{"formula": "rhombohedral Ba2BiO6Ta", "case": "strontium-for-barium substitution (Sr_Ba), 1 in 8", "xc": "r²SCAN", "lattice constant a [Å]": 6.101, "lattice constant c [Å]": 14.64, "mean distance from the doped site to its 3 nearest neighbours [Å]": 2.546, "change in volume per atom [%]": -0.271}
{"formula": "manganese iron nickel germanide Mn4Fe3NiGe4", "sg": "No. 44", "xc": "PBEsol", "mean distance from Ni to its 11 nearest neighbours [Å]": 2.544}
{"formula": "scandium indium gallium nitride Sc4InGa3N8", "sg": "No. 156", "xc": "PBEsol", "calculated widest gap near the Fermi level [eV]": 1.361, "calculated gap between filled and empty levels [eV]": 1.361}
{"formula": "intermetallic AgAl8(0 0 1) surface", "sg": "No. 139", "case": "8.0 Å film", "xc": "r2SCAN+SOC", "work function [eV]": 4.5}